{"formula": "monoclinic SiSn", "sg": "No. 8", "xc": "GFN1-xTB (tight binding)", "mean atomic volume [Å³/atom]": 27.0}
{"formula": "orthorhombic WMoGe2Si2", "sg": "No. 38", "case": "+1% biaxial strain in the (001) plane", "xc": "PBE", "mean atomic volume [Å³/atom]": 14.7}